Sr₂CoAl₈ (P4/mmm, tetragonal); DFT (r2SCAN); bulk modulus K: 64 GPa
Dy₆FeTe₂ (P6̄2m, hexagonal); r2SCAN+rVV10; bulk modulus K: 62 GPa
Li2La2Si3 (Cmcm); DFT (r2SCAN); bulk modulus K: 66 GPa
KLaTe2 (R-3m); r2SCAN+rVV10; bulk modulus K: 29 GPa